compound & symmetry & system & method & d_min(Pd–N), q = -1 [Å] & magnitude of the Pd displacement from its lattice site for defect charge -1 [Å] & d_min(Pd–N), q = -2 [Å] & magnitude of the Pd displacement from its lattice site for defect charge -2 [Å] & d_min(Pd–N), q = -3 [Å] & magnitude of the Pd displacement from its lattice site for defect charge -3 [Å] \\
\hline
BN & F-43m & Pd on B's site & r2SCAN meta-GGA & 1.90 & 0.09 & 1.92 & 0.02 & 1.95 & 0.02 \\